At the r²SCAN+rVV10//rev-vdW-DF2 level, NH2NH on Cp-precovered Rh(211) (1.7 Cp/nm²) (surface cell area 1.78 nm²) (remark: the same calculation in rev-vdW-DF2 missed its lab check on clean surfaces; the search may have missed a lower arrangement of the layer; the clean surface was searched harder than the layer; the slab's lower magnetic state isn't used; the clean surface's cell may differ in width) shows a change in adsorption energy from the clean surface (positive if weaker) of 0.29 eV.
According to r²SCAN+rVV10//rev-vdW-DF2, adsorbed CH2CH2OH on the ruthenium (0001) surface already bearing 1.9 methylcyclopentadienyl groups per square nanometer (surface cell area 1.59 nm²) (remark: the same calculation in rev-vdW-DF2 missed its lab check on clean surfaces; the clean surface's cell may differ in width) has a change in adsorption energy from the clean surface (positive if weaker) of 0.34 eV.
According to r²SCAN+rVV10//rev-vdW-DF2, MoO2F2 adsorbed on Mo(110) precovered with 7.1 CH3 per nm² (1.12 nm² cell) (remark: the same calculation in rev-vdW-DF2 missed its lab check on clean surfaces; it may split as it lands) has a change in adsorption energy from the clean surface (positive if weaker) of 0.96 eV.